Simulation summary

## ordered GaP0.5Sb0.25As0.25 (I-4, no. 82)
PBE+D3(BJ) results
calculated max. energy gap near E_F: 0.725 eV
calculated E_gap (HOMO-LUMO): 0.725 eV

## tantalum vanadium nitride TaVN2 (P-6m2, no. 187), (11-20) surface plane, 8.6 Å thin film
GGA-PBE results
E_surf: 2.92 J m-2

## NiCoGeSi(001) surface (P21/m, no. 11), 11.7 Å thin film
GGA-PBE results
electronic density of states near the Fermi level (within about 0.2 eV): 0.483 states/eV per atom

## potassium aluminium molybdate (P-3m1, no. 164)
r²SCAN results
enthalpy of formation: -2.49 eV per atom

## AlGaNAs (P3m1, no. 156)
SCAN results
electronic density of states near the Fermi level (within about 0.4 eV): 0.123 states/eV per atom

## ordered ZnS0.6Se0.4 (Cm, no. 8), Br substituting for S (site 2 of 3), sublattice concentration 1/9
GGA-PBEsol results
remark: doubtful
substitutional energy: 1.73 eV

## ordered LiSe0.25S0.75 (P3m1, no. 156)
PBE0@PBE results
calculated energy gap: 2.39 eV

## cadmium indium aluminum oxide CdInAlO4 (R3m, no. 160), neutral antisite Al on the In sublattice, relative to the pure elements, supercell of 28 atoms
SevenNet-l3i5 (machine-learned potential) results
E_f: -2.58 eV

## barium sulfide Ba2S3 (I41md, no. 109)
SevenNet-l3i5 (machine-learned potential) results
enthalpy of formation: -1.64 eV per atom

## ordered Zn0.25Cd0.75Te0.5Se0.5 (Fmm2, no. 42)
Stillinger-Weber (force field) results
Voigt–Reuss–Hill shear modulus: 25.30 GPa
Young's modulus (Voigt–Reuss–Hill average): 65.30 GPa
maximum zone-centre vibrational frequency of the computational cell: 289.7 cm-1
formation energy referenced to the P-4m2 phases of Cd2TeSe and Zn2TeSe: 6.411 meV/atom
Hill-averaged Poisson ratio: 0.290
polycrystalline longitudinal sound velocity: 3.852 km/s

## ordered InP0.5As0.5(11-20) surface (P3m1, no. 156), 4.2 Å thin film
optB88-vdW results
E_vac − E_VBM: 5.46 eV

## beta-trisilicon tetranitride (P63/m, no. 176), neutral Si vacancy, supercell of 28 atoms
HSE results
calculated max. energy gap near E_F: 4.233 eV
calculated E_gap (HOMO-LUMO): 0.000 eV
total magnetic moment per cell: 2.001 μB
largest single-site spin moment (m_max): 0.777 μB
observed: undoped Si3N4 (amorphous): band gap 5.0 eV (298 K)

## AlScBiLaO6 (R3, no. 146)
MACE-MPA-0+D3(BJ) (machine-learned potential) results
cell volume per atom: 12.2 Å3/atom

## intermetallic TaNb2MoAl12 (Pmmm, no. 47), neutral Al vacancy (site 3 of 6), relative to the pure elements, supercell of 32 atoms
r²SCAN results
E_f: 1.96 eV

## TlPF6 (R-3m), K substituting for Tl, 1 in 4
HSE06@PBE results
calculated max. energy gap near E_F: 7.288 eV
calculated E_gap (HOMO-LUMO): 7.288 eV

## ordered Sn0.5Si0.5O2 (Cmmm, no. 65), neutral Sn vacancy, relative to the pure elements, supercell of 24 atoms
SevenNet-l3i5 (machine-learned potential) results
E_f: 8.24 eV